- dilithium oxide (Li2O) in Pnma, +3% biaxial strain in (100), no Poisson relaxation: DFT-r2SCAN orientationally averaged effective hole mass (harmonic average) 1.578 m_0
- Zn4P6N12S in I-43m: DFT-r2SCAN cell volume per atom 11.8 Å³ per atom